Simulation summary

Calculations on CsMg3ZnBiAs2 (Pmm2) with PET-OMat-S (machine-learned potential) yield a formation energy of -0.43 eV per atom.
Calculations on Ga3NSb2 (P3m1) with PET-MAD-S 1.6 (machine-learned potential) yield a formation energy of 0.11 eV per atom.
Calculations on C16H8F2N2S2 (P2_1/c) with r2SCAN+D3(BJ) yield a formation energy of -0.14 eV per atom.
Calculations on Sr2CuPd3P4 (P-4m2) (on the lattice of Sr2CuNi3P4) with DFT-HSE06 yield a theoretical band gap of 0.00 eV.
Calculations on MgPd5Cd2 (I4/mmm) (on the lattice of MgPd5Zn2) with DFT-PBEsol yield a density of states within about 0.2 eV of the Fermi level of 0.193 states/eV per atom, a shear modulus (Hill average) of 62.66 GPa, a Young's modulus (Hill average) of 172.2 GPa, an elastic constant C11 of 320.6 GPa, an elastic constant C12 of 139.7 GPa and an elastic constant C13 of 220.8 GPa.
Calculations on MnRhAsO (Pmmn) (spins parallel) with DFT-r2SCAN (remark: doubtful) yield a spin polarisation near the Fermi level of 27.51 %.
Calculations on Cd5Hg2Te7 (R3m) with HLE16 yield a hole mass (harmonic mean over directions) of 0.243 m_e.
Calculations on alpha-Zn3P2 (P42/nmc) with DFT-r2SCAN yield a hole mass (harmonic mean over directions) of 0.238 m_e.
Calculations on Rb2NbI6 (Fm-3m) with rSCAN yield a density of states within about 0.2 eV of the Fermi level of 1.060 states/eV per atom.
Calculations on WMo2TiSe8 (P3m1) (+3.6% uniaxial strain along [11-20], other dimensions held) with GFN1-xTB (tight binding) (remark: doubtful: it relaxed to a cell whose proportions differ from the given one's by over 8%) yield a density of states within about 0.4 eV of the Fermi level of 0.352 states/eV per atom, an energy relative to the unstrained cell of 9.506 meV/atom and a uniaxial stress, positive in tension of 4.128 GPa.
With MS-B86bl, we obtain for Fe4NiGa2 (R-3m) (-0.75% biaxial strain in the (0001) plane) a magnetic moment of 1.28 μB per atom.
Calculations on BaPdLiGa (R3m) with DFT-r2SCAN yield a density of states within about 0.2 eV of the Fermi level of 0.722 states/eV per atom, a mean Fermi velocity of 3.590 10⁵ m/s, a shear modulus (Hill average) of 12.64 GPa, a Young's modulus (Hill average) of 34.46 GPa, an elastic constant C11 of 82.09 GPa and an elastic constant C12 of 46.51 GPa.
With WC, we obtain for KBiSTe (R3m) a volume of 31.1 Å³ per atom.
Calculations on Ta4W5 (P-3m1) with PET-OMAD-S (machine-learned potential) (remark: without LO-TO splitting) yield a highest zone-center phonon of 194 cm⁻¹.
Calculations on Zr2CdAl (P4/mmm) with SOGGA yield a lowest optical phonon at the zone centre (negative if imaginary) of 101.0 cm⁻¹.
With rev-vdW-DF2, we obtain for Ti3W (Immm) (remark: doubtful: it includes the strain energy of another functional's geometry) a formation energy of 0.02 eV per atom.